DFT results

[DD-PBE0 on HSE06 geometries] ferroelectric orthorhombic HfO₂, (Sc_{Hf} + Si_{Hf}) complex, charge 0, spin 1/2, about C1 symmetry, nucleus: Hf with 7 O at 2.03 to 2.29 Å, 4.77 Å from the atom with the most spin (remark: a lower, rearranged state exists; the electron may be partly the host's own): net spin on the atom (in its Voronoi cell) = 0.000 electrons